Computed values

With HSE06-D3(BJ)//r2SCAN+rVV10, we obtain for the reaction N-H* + PCl3 → N-PCl2* + HCl on amorphous Si3N4 with surface densities of 4.3 NH2 and 4.3 NH per nm² (slab cell with a surface area of 1.16 nm²) (remark: r2SCAN+rVV10 missed its lab check on barriers; its edge-sharing tetrahedra may be unusually reactive; one patch of a glass that a learned potential made; the adsorbed molecule has a nearly broken bond; the slab has a lower form) an activation barrier from the adsorbed state of 0.55 eV.